DFT results

Crystal, Symmetry, Theory, Remark, Energy of mixing from Cu2STe and Mg2STe in the I-42d structure [meV/atom]
CuMg3S2Te2, C2, TM, doubtful: it includes the strain energy of another functional's geometry, 80.56